Computed values

Calculations on a neutral Rb monovacancy (V_{Rb}) in Pd1 Rb2 S1 Se1 (#44) (35-atom cell, chemical potentials of the pure elements) with r2SCAN+D3(BJ) yield a defect formation energy of 2.82 eV.
Calculations on a neutral Cu interstitial in Y3NiCu2Al3 (P31m) (27-atom cell, from the pure elements) with DFT (LDA) (remark: doubtful: it includes the strain energy of another functional's geometry) yield a defect formation energy of 0.96 eV.
Calculations on a neutral Ta monovacancy (V_{Ta}) (site 1 of 2) in Lu1 O8 Sc1 Ta2 (#5) (24-atom cell, chemical potentials of the pure elements) with DFT-PBEsol yield a defect formation energy of 16.82 eV.
With DFT-HSE06, we obtain for a neutral Ca interstitial (Ca_{i}) in Ca1 O3 Pd1 (#182) (30-atom cell, chemical potentials of the pure elements) (remark: doubtful: it includes the strain energy of another functional's geometry) a defect formation energy of -3.19 eV.
With DFT-r2SCAN, we obtain for a neutral Ga-on-Pt antisite (Ga_{Pt}) (next to 3 Ca, 2 Ga and 4 Sn) in Ca2 Ga1 Pt2 Sn3 (#8) (32-atom cell, chemical potentials of the pure elements) (remark: doubtful) a defect formation energy of 1.85 eV.
Calculations on a neutral Se-on-S antisite in Pb2SSe (P4/nmm) (32-atom cell, from the pure elements) with DFT-r2SCAN yield a defect formation energy of 0.01 eV.
With DFT-PBEsol, we obtain for the neutral H interstitial (H_{i}) in O1 Ti12 Zr6 (#166) (38-atom cell, chemical potentials of the pure elements) a defect formation energy of -0.59 eV.
With r2SCAN+SOC, we obtain for a neutral Pd monovacancy (V_{Pd}) (site 1 of 2) in Ca1 In6 Pd6 (#12) (26-atom cell, chemical potentials of the pure elements) (remark: doubtful: it includes the strain energy of another functional's geometry) a defect formation energy of 1.51 eV.
With MS-B86bl, we obtain for a neutral Zn monovacancy (V_{Zn}) (next to 3 S and 1 Se) in Cd1 S2 Se1 Zn2 (#160) (24-atom cell, chemical potentials of the pure elements) (remark: doubtful: the cell isn't fully relaxed) a defect formation energy of 3.40 eV.
With DFT-PBEsol, we obtain for a neutral Sn-on-Ca antisite (Sn_{Ca}) in Ag1 Ca2 Ga6 Sn1 (#115) (30-atom cell, chemical potentials of the pure elements) a defect formation energy of 2.36 eV.
With DFT-PBEsol, we obtain for a neutral Li interstitial in LiAcSbH (P3m1) (32-atom cell, from the pure elements) (remark: doubtful) a defect formation energy of 1.61 eV.
Calculations on a neutral Br monovacancy (V_{Br}) in Br6 Cd1 Cs1 Sc1 (#149) (27-atom cell, chemical potentials of the pure elements) with DFT-HSE06 yield a defect formation energy of 3.29 eV.
With OFR2, we obtain for a neutral W-on-Nb antisite (W_{Nb}) in Nb3 W5 (#229) (32-atom supercell, W-rich conditions) (remark: doubtful: it includes the strain energy of another functional's geometry) a defect formation energy of -0.18 eV.
Calculations on a neutral Li interstitial in HfGe3O8 (P2/m) (48-atom cell, from the pure elements) with AM05 (remark: doubtful: it includes the strain energy of another functional's geometry) yield a defect formation energy of -0.24 eV.
Calculations on a neutral La vacancy (site 1 of 2) in CaLa3In12 (P4/mmm) (32-atom cell, from the pure elements) with DFT-PBEsol yield a defect formation energy of 3.00 eV.
With PET-OMat-S (machine-learned potential), we obtain for a neutral Mg monovacancy (V_{Mg}) (site 1 of 2) in Cd3 Mg2 Se6 Zn1 (#8) (36-atom cell, chemical potentials of the pure elements) a defect formation energy of 4.28 eV.
Calculations on a neutral Ca vacancy (site 2 of 2) in SrCa2YPt (P4/mmm) (30-atom cell, from the pure elements) with PET-MAD-S 1.6 (machine-learned potential) yield a defect formation energy of 0.80 eV.
With DFT-r2SCAN, we obtain for a neutral Li vacancy in LiZr3 (I4/mmm) (32-atom cell, Zr-rich) a defect formation energy of 2.51 eV.
With PET-OMat-S (machine-learned potential), we obtain for a neutral S monovacancy (v_{S}) (site 6 of 8) in S8 Ta1 V2 W1 (#156) (36-atom cell, chemical potentials of the pure elements) (remark: doubtful: it includes the strain energy of another functional's geometry) a defect formation energy of 1.41 eV.
Calculations on a neutral Ca monovacancy (V_{Ca}) in Ca1 La2 N1 Sb1 (#123) (30-atom cell, chemical potentials of the pure elements) with DFT (LDA) (remark: doubtful: it includes the strain energy of another functional's geometry) yield a defect formation energy of 0.71 eV.
Calculations on a neutral As-on-Se antisite (As_{Se}) in As2 Bi1 La4 Se1 (#10) (32-atom cell, chemical potentials of the pure elements) with OFR2 (remark: doubtful: it includes the strain energy of another functional's geometry) yield a defect formation energy of 0.99 eV.
Calculations on a neutral Al monovacancy (V_{Al}) (next to 8 Pt) in Al4 Pt2 Rh1 Ru1 (#99) (32-atom cell, chemical potentials of the pure elements) with DFT-HSE06 (remark: doubtful: it includes the strain energy of another functional's geometry) yield a defect formation energy of 1.62 eV.
With PET-OMat-S (machine-learned potential), we obtain for a neutral N monovacancy (V_{N}) (next to 6 In) in Ga1 In2 N5 Sc2 (#166) (30-atom cell, chemical potentials of the pure elements) a defect formation energy of 1.42 eV.
Calculations on a neutral Ir monovacancy (V_{Ir}) in Al1 Ir1 Mo5 Ru1 (#25) (32-atom cell, chemical potentials of the pure elements) with DFT-r2SCAN yield a defect formation energy of 4.02 eV.
With DFT-PBEsol, we obtain for a neutral O monovacancy (V_{O}) in Cs5 Cu1 O2 Te1 (#123) (36-atom cell, chemical potentials of the pure elements) a defect formation energy of 4.37 eV.
With DFT-HSE06, we obtain for a neutral As monovacancy (V_{As}) in As1 Rh5 Ti1 (#123) (28-atom cell, chemical potentials of the pure elements) (remark: doubtful: it includes the strain energy of another functional's geometry) a defect formation energy of 4.97 eV.
Calculations on a neutral In-on-Pd antisite (In_{Pd}) (next to 4 In and 8 Pd) in Au1 In2 Pd5 (#139) (32-atom cell, chemical potentials of the pure elements) with DFT-PBEsol yield a defect formation energy of -0.88 eV.
With DFT-r2SCAN, we obtain for a neutral Al monovacancy (V_{Al}) (next to 5 Cu and 3 Ru) in Al3 Cu8 Ru1 (#156) (48-atom cell, chemical potentials of the pure elements) a defect formation energy of 2.22 eV.
Calculations on a neutral Sb monovacancy (V_{Sb}) in As1 Cs2 Li4 Sb1 (#25) (32-atom cell, chemical potentials of the pure elements) with SOGGA yield a defect formation energy of 3.35 eV.
Calculations on a neutral Tl interstitial (Tl_{i}) in Li2 S4 Th1 Tl2 (#12) (36-atom cell, chemical potentials of the pure elements) with r2SCAN+SOC (remark: doubtful: it includes the strain energy of another functional's geometry) yield a defect formation energy of 1.44 eV.
With MACE-MPA-0 (machine-learned potential), we obtain for a neutral Rh vacancy (site 3 of 3) in La2Rh4Ga3Al (P-4m2) (30-atom cell, from the pure elements) a defect formation energy of 1.85 eV.
With DFT-r2SCAN, we obtain for a neutral Sb monovacancy (V_{Sb}) in Ag1 Au7 Sb2 Sn2 (#12) (24-atom cell, chemical potentials of the pure elements) (remark: doubtful: it includes the strain energy of another functional's geometry) a defect formation energy of 0.46 eV.